Simulation summary

formula  symmetry  theory  reflectance dip wavelength [nm]  reflectance at the dip [%]
TiNbVSn  F-43m  r2SCAN  620  49